Hf3SnO8 [I-42m], +3.6% biaxial strain in the (001) plane by DD-RSH-CAM → theoretical band gap E_g 6.02 eV
HYSe2 [R3m] by r2SCAN (remark: doubtful) → cell length c 22.68 angstrom